Calculated properties

When Bi8Pd3Rh (space group C2/m) is calculated with PET-MAD-S 1.6 (machine-learned potential) (remark: doubtful: the cell and its end members may not have kept one structure), the mixing enthalpy with respect to I4/mmm Bi2Pd and I4/mmm Bi2Rh is -2.574 meV/atom.